Simulation summary

At the r2SCAN+rVV10 level, rutile CoF2 (100)/orthorhombic BaSi2O5 (100) shows a work of separation of 0.29 J/m², a shortest distance across of 2.67 Å and an interface dipole of 0.40 eV.
According to r2SCAN+rVV10 with HSE06 band edges, 1L-SnS2/1L-BiI3 (remark: this method failed a lab check: barrier for holes) has a hole barrier from the lower sheet into the upper of 0.567 eV.